First-principles data

Compound, Space group, System, lab value, Functional, Remark, Result
NiRu3Co2, Amm2, -, -, SevenNet-l3i5 (machine-learned potential), -, volume 12.6 Å³ per atom
Ni₆TaSi, P4/mmm, -, -, MS0, -, density of states within about 0.2 eV of the Fermi level 0.497 states/eV per atom
CAsF5N2OSe2, P21/c, on the lattice of CAsF5N2OS2, -, rVV10, doubtful, hole mass (harmonic mean over directions) 4.385 m_e
GaPd₂Zr, Fm3̄m, -, -, r2SCAN, -, density of states within about 0.2 eV of the Fermi level 0.625 states/eV per atom; mean Fermi velocity 4.254 10⁵ m/s
Sn₅Ge₂Si₃, Imm2, -, -, vdW-DF2, -, formation energy 0.14 eV per atom
Co₃Fe₂Mn₅, P4/mmm, under biaxial strain of -2% in the (100) plane, -, PBEsol, -, volume 10.7 Å³ per atom
GaRuFe, Cm, -, -, MACE-MPA-0 (machine-learned potential), not the ground state, shear modulus (Hill average) 65.98 GPa; Young's modulus (Hill average) 175.6 GPa; highest zone-centre vibration of the computed cell 249.4 cm⁻¹; energy relative to the Amm2 order -22.06 meV/atom; Poisson's ratio (Hill average) 0.330; longitudinal speed of sound in a polycrystal 5.293 km/s
ZnO2, Pa-3, -1.5% uniaxial strain along [111], -, r2SCAN, -, volume 9.6 Å³ per atom
Ga₄AuPdZr₂, Amm2, -, -, r2SCAN, -, density of states within about 0.2 eV of the Fermi level 0.462 states/eV per atom
ZnFe₅Mn₂, I4/mmm, -, -, MACE-MPA-0 (machine-learned potential), without LO-TO splitting, highest zone-center phonon 248 cm⁻¹
bcc iron, -, "(110) biaxial strain, ε∥ = +3%, ε⊥ = 0", unstrained Fe (Im-3m): saturation moment per atom = 2.22 μB (from saturation magnetisation), PBEsol+SOC, -, magnetic moment 2.22 μB per atom
ReTa₄Te₁₀, Cm, under biaxial strain of +2% in the (001) plane, -, LDA, -, calculated band gap 0.00 eV
Nb3Pd, Pm-3n, -, -, LDA, doubtful: it includes the strain energy of another functional's geometry, formation energy -0.15 eV per atom
Cu3AgNb4O12, P1, at 2.5 GPa, -, r2SCAN, -, electron effective mass 0.98 electron masses
tin sesquiselenide, R3̄, -, -, PBEsol, -, formation energy -0.35 eV per atom
In₂ZrHf₃C₂, P3̄m1, -, -, PBEsol, -, density of states within about 0.4 eV of the Fermi level 0.303 states/eV per atom